Q: What does r²SCAN+rVV10 give for the (101) ThMoSn2 surface in Pnma, no. 62?
A: The work function Φ is 3.8 eV.

Q: What does r2SCAN meta-GGA give for the (100) Ti2Ga2Al surface in P4/m, no. 83?
A: The work function Φ is 4.5 eV.

Q: What does r²SCAN+rVV10 give for the (21-30) ZrTiAl surface in P63/mmc, no. 194?
A: The work function Φ is 4.1 eV.

Task: estimate the r2SCAN meta-GGA result for the (30-31) BaPd3Au2 surface in P6/mmm, no. 191.
Answer: work function Φ 3.8 eV

Q: What does GGA-PBEsol give for the (211) Ti2Si surface in I4/mcm, no. 140?
A: The work function Φ is 4.2 eV.

Task: estimate the GGA-PBEsol result for the (100) Cu8Ge surface in I4/mmm, no. 139.
Answer: work function Φ 4.7 eV

Q: What does r2SCAN meta-GGA give for the (01-18) ZrNb2Fe9 surface in R-3m, no. 166?
A: The work function Φ is 4.0 eV.

Task: estimate the r2SCAN meta-GGA result for the (12-33) Ti3Ni4Ga2 surface in P-3m1, no. 164 (non-spin-polarized).
Answer: work function Φ 4.1 eV

Task: estimate the r2SCAN meta-GGA result for the (301) Ho2MgGe2 surface in P4/mbm, no. 127.
Answer: work function Φ 3.6 eV

Task: estimate the r2SCAN meta-GGA result for the (211) Nb4NiSi surface in P4/mcc, no. 124 (non-spin-polarized).
Answer: work function Φ 4.2 eV

Task: estimate the r2SCAN meta-GGA result for the (112) HfMnAs surface in Pnma, no. 62.
Answer: work function Φ 4.0 eV

Task: estimate the r2SCAN meta-GGA result for the (02-21) Mo7Cr surface in R-3m, no. 166.
Answer: work function Φ 3.9 eV